Calculated properties

Formula  Space group  System  Functional  Remark  Result
Si2CGe  Pmn2_1, orthorhombic  -0.75% biaxial strain parallel to (001)  GFN1-xTB (tight binding)  -  density of states within about 0.2 eV of the Fermi energy 0.066 states/eV per atom; elastic strain energy 1.093 meV/atom; avg. in-plane stress (+ = tension) -1.404 GPa
ZnO  P42/mnm  -2.25% uniaxial strain along [100]  PBEsol  -  elastic strain energy 1.333 meV/atom; uniaxial normal stress (compression negative) -1.442 GPa
Zn5S2Se2Te  I-4m2  -  PBE  -  V/N 23 Å³/atom
ordered Cd0.25Hg0.25Zn0.5S  P3m1, trigonal  under 4 GPa  PBE  doubtful  mean clamped-ion dielectric constant 6.952; n_∞ (orientational average) 2.637
AlCuAgPt  Pmmm, orthorhombic  under 9 GPa  PBEsol  -  longest Cu–X distance (X = first-shell neighbor) 2.775 Å; (V − V_0)/V_0 -4.633 %
WO2  P4_2/mnm, tetragonal  cell parameters taken from CrO2  PW91  -  density of states within about 0.2 eV of the Fermi energy 0.539 states/eV per atom
TaSSe  P6_3mc, hexagonal  -  PBE+D3(BJ)  doubtful  density of states within about 0.4 eV of the Fermi energy 0.632 states/eV per atom
R8 Si  R-3  +0.5% uniaxial strain along [0001]  PBE  -  elastic strain energy 0.168 meV/atom; uniaxial normal stress (compression negative) 0.603 GPa
TiGeO4  Cmmm  -  PBEsol  -  theoretical lowest direct bandgap 1.214 eV
TaBiSn2O6  I4/m, tetragonal  -  SevenNet-0 (machine-learned potential)  -  lowest optical-branch frequency at the BZ center (negative for an imaginary mode) -222.4 cm-1
ordered CuGa0.5In0.5O2  P-3m1, trigonal  -  AM05  -  V/N 13 Å³/atom
Co3NiSi8  I4/mmm  -2% biaxial strain in the (001) plane  PBE  -  lattice parameter a 5.279 Å; c-axis length 11.02 Å; density 4.978 g/cm³; mean nearest-neighbour distance 2.314 Å; shortest center-to-vertex distance in the Co coordination polyhedron 2.312 Å; longest Co–X distance (X = first-shell neighbor) 2.317 Å